Computed values

formula & space group & system & functional & remark & result \\
\hline
D03 Fe3Co & Fm-3m & (110) surface, 6.0 Å film & r²SCAN+rVV10 & - & density of electronic states g(E) within roughly 0.2 eV on either side of the Fermi level 0.715 states/eV per atom; spin polarization near EF -65.88 %; max. atomic spin moment ms 2.991 Bohr magnetons \\
SnC & P3m1 & substitutional N on the C site (site 1 of 5), 20% N & HSE06+D3(BJ) & doubtful & total magnetization of the cell 0.042 Bohr magnetons; max. atomic spin moment ms 0.016 Bohr magnetons \\
YSc4GaN6 & Cmmm & - & DFT-r2SCAN & - & average volume per atom 12 Å³/atom \\
Ga2AlAs2Sb & I-4m2 & (100) surface, 4.2 Å film & vdW-DF-cx & - & ionization potential 4.9 eV \\
TaWS4 & Pmma & two-dimensional (2D) nanosheet, 1 layer & WC+SOC & - & electron work function 5.9 eV \\
GeSi2 & C2/m & neutral H interstitial, 36-atom cell, Si-rich & DFT (LDA) & doubtful: it includes the strain energy of another functional's geometry & E_form 1.0 eV \\
NaBiS2 & - & (11-20) film, about 8 Å thick ({110} on the underlying cubic axes), with Ti for the outermost Bi & DFT-PBE & - & electron work function 3.5 eV \\
MoFe2B4 & Immm & (001) surface, 6.3 Å film & DFT (LDA) & - & magnetization M 0.5 μB/atom \\